{"compound": "Ga3Pb3Ge2SbO14", "space_group": "P321", "system": "V_Pb migration, ion charge: 2, path: the easiest that leads in all three directions", "method": "r²SCAN on a learned potential's paths", "3D migration barrier [eV]": 2.56}
{"compound": "brannerite-type V2CdO6", "system": "Ni incorporated on the vanadium sublattice, in the growth that favours it most", "method": "r²SCAN with HSE06 band edges", "charge-state -3 formation energy (E_F at the VB maximum) [eV]": 10.53}
{"compound": "alpha-Al2O3", "space_group": "R-3c", "system": "Ti-C pair (Ti_Al–C_Al)", "method": "HSE06", "remark": "C_Al–Ti_Al(-1) has rearranged away from the named sites", "total spin moment for q = -1 [μB]": 1}
{"compound": "AgLaSrSe2S", "space_group": "Cmcm", "system": "vacancy on the Se sublattice, in the growth that favours it most", "method": "r²SCAN+rVV10 with HSE06 band edges", "remark": "further charges may be stable", "charge-state +2 formation energy (E_F at the VB maximum) [eV]": 0.79, "charge-state +1 formation energy (E_F at the VB maximum) [eV]": 1.77, "charge-state 0 formation energy (E_F at the VB maximum) [eV]": 3.11}